Calculated properties

LiTiAl6 [Fm-3m] / linear response in PBEsol / electron-phonon coupling strength: 0.29
B33 HfPt / linear response in r2SCAN / electron-phonon coupling strength: 0.30